First-principles data

a-InGaZnO4 (low density, 4.75 g/cc), Ga atom (bonded to 4 O at 1.81 to 1.89 Å), pristine, quenched model 1
functional: LAK on r2SCAN geometries
remark: such values missed their lab check; a learned potential made the glass
⁷¹Ga QCC (C_Q): -15.0 MHz

AlMe3 adsorbed on α-cristobalite SiO2(101) with 4.9 OCH3 per nm², coverage 0.61 per nm², intact
functional: ωB97M-V//r2SCAN+rVV10
remark: not checked against measurements; at best metastable, as a reacted form is lower in r2SCAN+rVV10
adsorption energy referenced to ½ (AlMe3)2: -0.60 eV